DFT results

filled β-Mn-type Mo₃Re₂C(310) slab
functional: r2SCAN
work function: 4.65 eV

Al3 Hf3 Ti2(20-21) slab in P6₃/mcm
functional: r2SCAN
work function: 3.80 eV

Os1 Ti5(100) slab in Cmmm
functional: r2SCAN
work function: 4.47 eV

Ti1 W7(11-26) slab in R-3m
functional: r2SCAN+rVV10
work function: 4.13 eV